First-principles data

formula; symmetry; case; functional; result
CaCo2Si2(001) slab; I4/mmm, no. 139; another cut, no spin; r²SCAN; E_vac − EF 1.93 eV
LiTaO2; P63/mmc, no. 194; -; r2SCAN+rVV10; E_form -2.57 eV/atom
PtMo15O47; P1, no. 1; -; r²SCAN; "max. atomic moment 0.74 μ_B; μ_0M_s 0.00 T; energy change from FM to the most stable non-FM ordering -3 meV per magnetic atom"
YMg15; P3m1, no. 156; point defect H_i; r²SCAN; "binding energy for single-H insertion 1.16 eV; change in cell volume induced by one extra hydrogen atom 1.4 Å^3; total magnetic moment of the cell with one extra H atom relative to the pristine cell 0.00 μ_B"
NbGeSb; P4/nmm; -; r²SCAN; V/N 19.1 Å^3/atom
CsBaBi2Ta3O12; R-3m, no. 166; -; r²SCAN; "D_calc 6.83 g/cm³; E_hull (compound itself excluded from the hull) 55 meV/atom; cohesive energy of the solid 6.03 eV/atom"
Ru2Al2Si; I4mm; -; r²SCAN; V/N 13.2 Å^3/atom
La3InO6; R-3, no. 148; -; HSEsol; calculated E_gap 4.96 eV